DFT results

Calculations on the band of the Si-O stretch of O bonded to Si and Zr (mixed with the Zr-O stretch of O bonded to Si and Zr; one mode per cell) at the reacting site after the step O-SiMe3* + ZrCl4 → O-ZrCl3* + SiMe3Cl (earlier: SiMe3(NMe2) binds at O-H and loses NMe2 as HNMe2) on (101)-oriented alpha-cristobalite SiO2 with 4.9 Q3 Si-OH surface sites per nm² (cell area 1.6 nm²) with r2SCAN+rVV10 (remark: not checked against measurements; the product may have lower forms) yield an infrared intensity per cell for polarization perpendicular to the surface of 450 km/mol.